{"compound": "SiH3F adsorbed on Si-terminated NiSi2(111)", "method": "rev-vdW-DF2", "F–Si bond distance in the adsorbate [Å]": 1.61, "Si–H bond distance in the adsorbate [Å]": 1.49}
{"compound": "SiF4 adsorbed on Co/Si-terminated CoSi2(110)", "method": "rev-vdW-DF2", "F–Si bond distance in the adsorbate [Å]": 1.57}